Calculated properties

## 2H-MoS2 (P6_3/mmc), Ag(Mo) defect
DD-RSH-CAM results
distance from the Ag atom to its nearest neighbour, S (charge 0): 2.47 Å
displacement of the Ag atom from the lattice site (charge 0): 0.19 Å
distance from the Ag atom to its nearest neighbour, S (charge -1): 2.46 Å
displacement of the Ag atom from the lattice site (charge -1): 0.28 Å
distance from the Ag atom to its nearest neighbour, S (charge -2): 2.50 Å
displacement of the Ag atom from the lattice site (charge -2): 0.27 Å

## zinc-blende CdS (F-43m), Ag on Cd's site
DD-RSH-CAM results
distance from the Ag atom to its nearest neighbour, S (charge +1): 2.43 Å
displacement of the Ag atom from the lattice site (charge +1): 0.90 Å
distance from the Ag atom to its nearest neighbour, S (charge 0): 2.51 Å
displacement of the Ag atom from the lattice site (charge 0): 0.02 Å
distance from the Ag atom to its nearest neighbour, S (charge -1): 2.55 Å
displacement of the Ag atom from the lattice site (charge -1): 0.02 Å